Q: What does HSE give for rhombohedral YBiO<sub>3</sub> (0001) (R-3) (slab thickness = 19.7 Å)?
A: The mean distance to the nearest neighbour is 2.216 Å, the distance between the film's outermost nuclei is 17.44 Å and the shortest distance between two atoms is 2.109 Å.

Task: estimate the r²SCAN result for the (10-10) surface of NbW2 (P-3m1) (7.8 Å film).
Answer: mean distance to the nearest neighbour 2.648 Å, distance between the film's outermost nuclei 6.443 Å and shortest distance between two atoms 2.518 Å

Q: What does r²SCAN give for hexagonal Sc<sub>6</sub>ZnTe<sub>2</sub> (10-10) (P-62m) (slab thickness = 6.7 Å)?
A: The mean distance to the nearest neighbour is 2.849 Å, the distance between the film's outermost nuclei is 4.693 Å and the shortest distance between two atoms is 2.708 Å.

Task: estimate the r²SCAN result for the (11-20) surface of Ta4AuSiC2 (P-6m2) (6.3 Å film).
Answer: mean distance to the nearest neighbour 2.226 Å, distance between the film's outermost nuclei 5.079 Å and shortest distance between two atoms 2.037 Å

Q: What does HSE give for orthorhombic YMoN<sub>3</sub> (100) (Ama2) (slab thickness = 7.4 Å)?
A: The mean distance to the nearest neighbour is 1.884 Å, the distance between the film's outermost nuclei is 5.871 Å and the shortest distance between two atoms is 1.700 Å.

Q: What does GGA-PBEsol give for a (110) surface slab of Sr<sub>2</sub>CaMg<sub>3</sub> (thickness ≈ 9 Å, indices referred to the ordered cell, Y substituted for the outermost Ca)?
A: The mean distance to the nearest neighbour is 3.383 Å, the height between the outermost atoms is 5.934 Å and the distance from a replaced site to the nearest atom of the rest of the film is 3.205 Å.

Task: estimate the r²SCAN result for rhombohedral Y<sub>4</sub>N<sub>3</sub> (11-20) (R-3m) (slab thickness = 3.5 Å).
Answer: mean distance to the nearest neighbour 2.171 Å, distance between the film's outermost nuclei 1.865 Å and shortest distance between two atoms 2.138 Å

Task: estimate the r²SCAN result for orthorhombic BaCu<sub>2</sub>Ga<sub>5</sub> (010) (Immm) (slab thickness = 17.7 Å).
Answer: mean distance to the nearest neighbour 2.560 Å, distance between the film's outermost nuclei 16.71 Å and shortest distance between two atoms 2.347 Å